{"compound": "AlScCu2O4", "space_group": "C2/m, no. 12", "system": "[010] axis strained uniaxially by +1%", "method": "DFT-r2SCAN", "V/N [Å³/atom]": 11.4}